Simulation summary

compound	space group	system	theory	remark	result
MnFeAu2	Pmmm	-	PET-OMat-S (machine-learned potential)	doubtful: it relaxed to a cell whose proportions differ from the given one's by over 8%	shear modulus (Hill average) 38.24 GPa; Young's modulus (Hill average) 104.0 GPa; highest zone-centre vibration of the computed cell 214.5 cm⁻¹
Cd3ZnSe2Te2	P3m1	-	GGA-PBE	-	formation energy -0.51 eV/atom
Ni2SSe	P-6m2	at 4.5 GPa	PET-MAD-S 1.6 (machine-learned potential)	without LO-TO splitting	highest zone-center phonon frequency 262 cm-1
AuN₃Si₂	#36	biaxially strained by +2.4% in the (100) plane, cell otherwise fixed	r²SCAN	-	mean electron effective mass 0.94 m_e